First-principles data

We ran WC on the (010) facet of BiSbSeTe$_{2}$ [Cm, no. 8] (6.4 Å film) (remark: doubtful: it includes the strain energy of another functional's geometry) and found that its specific surface energy is 0.48 J/m2.